ScHfTi₂Sb₂(100) (I4mm), 9.9 Å thick layer; DFT-PBEsol; surface energy σ 1.7 J/m2